Computed values

When Sb$_4$O$_5$F$_2$ (P2$_1$/c) is calculated with r2SCAN+D4, the elastic shear modulus is 13 GPa and the Young modulus is 33 GPa.

We ran r²SCAN on TiSe (titanium monoselenide) (P6$_3$/mmc) and found that its E$_f$ is -1.2 eV atom⁻¹. When TiSe (phase not stated) is measured, the formation enthalpy is -222 kJ/mol (298.15 K, provisional value, uncertainty 42 kJ/mol, phase homogeneity range uncertain, calorimetry).